compound & symmetry & case & theory & remark & top zone-centre optical mode [cm⁻¹] \\
\hline
Zn2SeTe & P3m1 & at 2 GPa & PET-MAD-S 1.6+D3(BJ) (machine-learned potential) & without LO-TO splitting & 249 \\
InBAl₂Sb₄ & I4̄ & - & DFT (PBEsol) & without LO-TO splitting & 512 \\
Nb2PdSi2 & Immm & - & PET-OMAD-S (machine-learned potential) & without LO-TO splitting & 487 \\
ZnSi & R-3m & - & MACE-MPA-0 (machine-learned potential) & without LO-TO splitting & 159 \\
ZrPt & Pmma & using the TiPt cell parameters & r2SCAN meta-GGA & without LO-TO splitting & 269 \\
K2ZnSnBi2 & P3m1 & - & HSE06 hybrid DFT & without LO-TO splitting & 175 \\
Lu2CN2O2 & P63/mmc & - & r2SCAN meta-GGA & without LO-TO splitting & 2264 \\
ordered SnS₀.₄Se₀.₆ & R3̄m & - & DFT (PBEsol) & without LO-TO splitting & 218 \\